Simulation summary

Calculations on Rb2Pa(IO3)6 (R-3) with r²SCAN yield a nearest neighbours (I–O) of 1.80 Å, a nearest neighbours (Pa–O) of 2.26 Å and a nearest neighbours (Rb–O) of 3.00 Å.
With r²SCAN, we obtain for VFe4 (P42/m) a plasma frequency of 3.76 eV, a rms Fermi velocity of 4.27 ×10⁵ m/s, a resistivity times mean free path of 16.1 ×10⁻¹⁶ Ω m², a lowest plasma frequency of 3.70 eV, a highest plasma frequency of 3.86 eV and a resistivity times mean free path along best axis of 15.4 ×10⁻¹⁶ Ω m².